Calculated properties

r²SCAN+D3(BJ) run on Sr2Ca4Te5Se in C2/m (remark: doubtful: it includes the strain energy of another functional's geometry) finished: E_mix (ref. SrCa₂Te₃ and SrCa₂Se₃, both Immm) = 10.40 meV/atom